Calculated properties

crystal	symmetry	system	functional	remark	result
Al2O3 on arsenic-terminated (001) In0.5Ga0.5As	-	As atom (bonded to 1 H at 1.52 Å, 1 Ga at 2.50 Å and 1 In at 2.65 Å; bonded to the added H; 0.8 Å into the In0.5Ga0.5As from the interface) at a regular As-As bond with added 2 H (charge 0; 1.2 Å into the In0.5Ga0.5As from the interface) in a stack	PBEsol ΔSCF on HSE06 geometries	atoms' shifts narrowly missed their lab check; one small model of the interface; the alloy is an ordered stand-in; atoms move off their sites	ΔE_B(As 3d) with respect to the mean E_B inside the In0.5Ga0.5As without the defect 0.26 eV; As 3d binding energy shift due to initial-state effects, relative to the line averaged over the In0.5Ga0.5As interior before the defect is introduced 0.01 eV; screening contribution to the As 3d core-level shift, referenced to the average inside the In0.5Ga0.5As without the defect 0.25 eV
zinc blende AlAs	-	Si-H pair (Si(Al)–H(i)), charge 0, atom: As with 3 Al at 2.46 Å and 1 Si at 2.84 Å, 2.8 Å from the defect	PBEsol ΔSCF on r2SCAN geometries	such values missed their lab check; one k-point can split like atoms by about 0.3 eV	binding-energy shift of the As 3d photoemission peak from its position in the defect-free material -0.34 eV
Al2O3 on As-terminated GaAs(001)	-	As atom (bonded to 2 Ga at 2.40 to 2.42 Å and 1 Al at 2.68 Å; 0.0 Å from the defect's centre; 0.7 Å into the GaAs from the interface) at an As dangling bond (backed by two Ga and one Al) (charge -1; 0.7 Å into the GaAs from the interface) in a stack	PBEsol ΔSCF on HSE06 geometries	atoms' shifts narrowly missed their lab check; one small model of the interface	ΔE_B(As 3d) with respect to the mean E_B inside the GaAs without the defect -1.01 eV; As 3d binding energy shift due to initial-state effects, relative to the line averaged over the GaAs interior before the defect is introduced -1.06 eV; screening contribution to the As 3d core-level shift, referenced to the average inside the GaAs without the defect 0.05 eV
zinc blende GaAs	F-43m	Ta substitutional on Ga, charge +2, atom: As with 1 Ta at 2.47 Å and 3 Ga at 2.53 Å, 2.5 Å from the defect	PBEsol ΔSCF on r2SCAN geometries	such values missed their lab check; one k-point can split like atoms by about 0.3 eV; less sure, as charge may have moved towards the hole	binding-energy shift of the As 3d photoemission peak from its position in the defect-free material 0.44 eV